Computed values

Q: What does r2SCAN meta-GGA give for Ca1 Cu1 Pt1 Si2 in #119?
A: The real permittivity ε′ at 633 nm is -6.2 and the absorptive part ε_2 of the complex permittivity for 633 nm light is 10.

Q: What does r2SCAN meta-GGA give for Co1 Ru1 Sn1 Zr1 in #216?
A: The real permittivity ε′ at 633 nm is 17 and the absorptive part ε_2 of the complex permittivity for 633 nm light is 11.

Task: estimate the r2SCAN meta-GGA result for In4 La1 Ru1 in #63.
Answer: real permittivity ε′ at 633 nm -2.1 and absorptive part ε_2 of the complex permittivity for 633 nm light 22

Task: estimate the r2SCAN meta-GGA result for antiperovskite Gd₃AlC.
Answer: real permittivity ε′ at 633 nm 7.4 and absorptive part ε_2 of the complex permittivity for 633 nm light 18

Q: What does r2SCAN meta-GGA give for Au1 Cu1 Ga1 in #131?
A: The real permittivity ε′ at 633 nm is -11 and the absorptive part ε_2 of the complex permittivity for 633 nm light is 24.

Q: What does r2SCAN meta-GGA give for Re1 Zn3 Zr4 in #123?
A: The real permittivity ε′ at 633 nm is 9.3 and the absorptive part ε_2 of the complex permittivity for 633 nm light is 24.

Q: What does r2SCAN meta-GGA give for ZnGa4Al5 in Pmmm?
A: The real permittivity ε′ at 633 nm is -64 and the absorptive part ε_2 of the complex permittivity for 633 nm light is 23.

Q: What does r2SCAN meta-GGA give for Ir2PtGe4 in C2/m?
A: The real permittivity ε′ at 633 nm is 9.0 and the absorptive part ε_2 of the complex permittivity for 633 nm light is 19.

Task: estimate the r2SCAN meta-GGA result for Cu15 La2 Pd2 in #166.
Answer: real permittivity ε′ at 633 nm -5.6 and absorptive part ε_2 of the complex permittivity for 633 nm light 15

Task: estimate the r2SCAN meta-GGA result for MgCu4ZnAl2 in P4/mmm.
Answer: real permittivity ε′ at 633 nm 0.54 and absorptive part ε_2 of the complex permittivity for 633 nm light 29

Q: What does r2SCAN meta-GGA give for Ta3Cr8Al in P3m1?
A: The real permittivity ε′ at 633 nm is 8.2 and the absorptive part ε_2 of the complex permittivity for 633 nm light is 35.

Q: What does r2SCAN meta-GGA give for Ag1 Pd8 Sr3 in #160?
A: The real permittivity ε′ at 633 nm is -4.6 and the absorptive part ε_2 of the complex permittivity for 633 nm light is 16.

Q: What does r2SCAN meta-GGA give for La2Pd3AuAl4 in P-4m2?
A: The real permittivity ε′ at 633 nm is -9.0 and the absorptive part ε_2 of the complex permittivity for 633 nm light is 13.

Task: estimate the r2SCAN meta-GGA result for Ge2 O7 Th1 Yb1 in #5.
Answer: real permittivity ε′ at 633 nm 2.4 and absorptive part ε_2 of the complex permittivity for 633 nm light 1.6

Task: estimate the r2SCAN meta-GGA result for Ag9 Al2 In1 in #123.
Answer: real permittivity ε′ at 633 nm -19 and absorptive part ε_2 of the complex permittivity for 633 nm light 11

Task: estimate the r2SCAN meta-GGA result for Au1 Ru5 Y6 in #71.
Answer: real permittivity ε′ at 633 nm -4.6 and absorptive part ε_2 of the complex permittivity for 633 nm light 12